Rb2MnTeO6 (space group P-3m1) / a learned potential, on a structure that the potential relaxed and DFT didn't / volume by a learned potential, on a structure that it relaxed and DFT didn't: 16.31 Å³ per atom / formation energy by a learned potential, on a structure that it relaxed and DFT didn't: -1.618 eV per atom / energy above rivals by a learned potential, on a structure that it relaxed and DFT didn't: 62 meV per atom